DFT (r2SCAN) run on MoSe₂ in P4₂/mnm finished: mean atomic volume = 21.5 A^3/atom
SevenNet-l3i5 (machine-learned potential) run on W5Co in Cmmm finished: mean atomic volume = 15.5 A^3/atom